formula; symmetry; system; method; remark; substitution energy [eV]
hexagonal Zr5Ge4; P63/mcm, #193; Ta-for-Zr substitution (7-fold site), 1/20 substitution; r2SCAN+SOC; doubtful: it includes the strain energy of another functional's geometry; 1.24